| formula | space group | functional | remark | highest phonon wavenumber at q = 0 (without LO–TO splitting) [cm-1] |
|---|---|---|---|---|
| rhombohedral CsGaS2 | R-3m | r2SCAN | without LO-TO splitting | 312 |